Simulation summary

compound, symmetry, theory, result
Ga2AgBa2, C2/m, DFT (r2SCAN), density of states at the Fermi level 0.55 per eV per atom
As2Te2O9, Cc, DFT (r2SCAN), mean atomic volume 14 Å^3/atom
SnLaSe, I4/mmm, r2SCAN+rVV10, normalized first moment of the occupied Sn 5p projected density of states about EF -2.21 eV; selenium 4p occupation number per atom 4.5; normalized first moment of the occupied Se 4p projected density of states about EF -2.92 eV
Ga2NiSe4, P-3m1, r2SCAN+rVV10, hole effective mass in the ab plane 2.8 m₀; effective mass of holes in the c direction 10 m₀
CrDy6Si2S14, P1, DFT (r2SCAN), average partial charge on dysprosium by Bader partitioning 1.98 e; average partial charge on chromium by Bader partitioning 1.20 e; average partial charge on silicon by Bader partitioning 2.72 e; average partial charge on sulfur by Bader partitioning -1.32 e
MgCa2BaSi2O8, P-3m1, DFT (r2SCAN), energy above the convex hull 18 meV atom⁻¹; atomization energy per atom 6.10 eV per atom; ρ 4.09 g/cm³
Pt7ScCa2Ge3, I-4m2, DFT (r2SCAN), calcium 3d density of states at the Fermi energy per eV per calcium atom 0.18; scandium 3d density of states at the Fermi energy per eV per scandium atom 0.20; platinum 5d density of states at the Fermi energy per eV per platinum atom 0.17; germanium 4s density of states at the Fermi energy per eV per germanium atom 0.049; germanium 4p density of states at the Fermi energy per eV per germanium atom 0.43
HfCsS3, C2/c, r2SCAN+rVV10, cesium 5p occupation number per atom 6.0; band center ε_5p − E_VBM of occupied Cs states -7.86 eV; hafnium 5d occupation number per atom 2.6; sulfur 3p occupation number per atom 4.7; band center ε_3p − E_VBM of occupied S states -2.29 eV
C14H17ClN2OS2, P-1, r2SCAN+rVV10, Vzz at the O nucleus -15.1 ×10²¹ V/m²; electric field gradient asymmetry η at the oxygen nucleus 0.15; absolute value of eQV_zz/h at the oxygen nucleus 9.32 MHz; highest zero-field quadrupole resonance frequency of the O nuclei 2.78 MHz; Vzz at the Cl nucleus 34.6 ×10²¹ V/m²; electric field gradient asymmetry η at the chlorine nucleus 0.07
Bi2AgPd8, C2/m, DFT (r2SCAN), bismuth 6p occupation number per atom 3.0; normalized first moment of the occupied Bi 6p projected density of states about EF -4.13 eV
Ag2SrBaSe2F2, P4mm, DFT (r2SCAN), B/G 2.16; longitudinal speed of sound 3.81 km s⁻¹; transverse sound velocity 2.04 km s⁻¹; average speed of sound 2.28 km s⁻¹; Debye temperature (ΘD) 245 K; minimum lattice thermal conductivity 0.57 W/m-K
Zn3Ir2Ca2, C2/m, DFT (r2SCAN), density of states at the Fermi level 0.45 per eV per atom
Al2Pd8Mg, Immm, DFT (r2SCAN), density of states at the Fermi level 0.30 per eV per atom
NbTa2Se2S4, P3m1, r2SCAN+rVV10, Bader volume averaged over Ta sites 12.8 Å³; Bader volume averaged over Nb sites 13.5 Å³; Bader volume averaged over Se sites 27.0 Å³; Bader volume averaged over S sites 24.4 Å³
Al3ZnSc2, Pmm2, DFT (r2SCAN), bare intraband plasma frequency ħω_p 4.34 eV; unscreened plasma energy (minimum over polarisation directions) 3.82 eV; lowest bulk plasmon energy 14.75 eV; solar absorptance of an opaque sample 44 %; daylight transmission at 10 nm thickness 26 %; width of the photon-energy range with hyperbolic dispersion 0.00 eV
Mo2Ni6Rh, C2/m, DFT (r2SCAN), bare intraband plasma frequency ħω_p 3.39 eV; unscreened plasma energy (minimum over polarisation directions) 2.96 eV; lowest bulk plasmon energy 23.38 eV; solar absorptance of an opaque sample 32 %; daylight transmission at 10 nm thickness 8 %; width of the photon-energy range with hyperbolic dispersion 0.00 eV
Ga6PdLa, P4/mmm, DFT (r2SCAN), Vzz at the La nucleus 2.81 ×10²¹ V/m²; electric field gradient asymmetry η at the lanthanum nucleus 0.00; absolute value of eQV_zz/h at the lanthanum nucleus 14.0 MHz; highest zero-field quadrupole resonance frequency of the La nuclei 3.00 MHz
Ga4Rh5W, P4/mmm, DFT (r2SCAN), bare intraband plasma frequency ħω_p 4.72 eV; unscreened plasma energy (minimum over polarisation directions) 4.40 eV; lowest bulk plasmon energy 20.95 eV; solar absorptance of an opaque sample 42 %; daylight transmission at 10 nm thickness 24 %; width of the photon-energy range with hyperbolic dispersion 0.00 eV
Cu3Zn3Te2O12, I213, DFT (r2SCAN), mean atomic volume 11 Å^3/atom
Al8NiSc2, P4/mmm, DFT (r2SCAN), reflectance (λ = 450 nm) 59 %; reflectance (λ = 550 nm) 57 %; reflectance (λ = 633 nm) 55 %; reflectance (λ = 650 nm) 55 %
SnHg2Cl6, C2/c, r2SCAN+rVV10, calculated direct gap Eg^dir 2.88 eV; calculated fundamental gap including spin–orbit effects 2.81 eV
Mg8Pd2Sn, Imm2, DFT (r2SCAN), Re(ε) at 633 nm -12; ε2 at 633 nm 25
Ba3SnS4, Pm-3m, r2SCAN shifted to the HSE06 gap+SOC, direct-transition absorption coefficient α(589 nm) 17 per μm; theoretical maximum power conversion efficiency of a 0.5 μm thick solar cell from direct absorption 27.6 %
SnAuSr2, P4/mmm, DFT (r2SCAN), mean atomic volume 30 Å^3/atom